Simulation summary

Task: estimate the rev-vdW-DF2 result for Ru(dmbd)(CO)3 adsorbed on Al-terminated RuAl(100) precovered with 14.9 Al per nm² (1.61 nm² cell, dmbd: 2,3-dimethylbutadiene) (remark: an adsorbed state may be short-lived; the layer is metastable).
Answer: minimum adsorbate–surface Ru–Al distance 2.64 Å, minimum adsorbate–surface C–Al distance 2.01 Å, minimum adsorbate–surface O–Al distance 1.85 Å, largest Ru-C bond length inside the adsorbate 2.42 Å, length of the longest C-C bond within the adsorbed species 1.50 Å and largest C-O bond length inside the adsorbate 1.50 Å